DFT-PBE predicts that In3GaP3Bi (Pmm2) (remark: doubtful: it includes the strain energy of another functional's geometry) has a ΔH$_f$ of -0.14 eV per atom.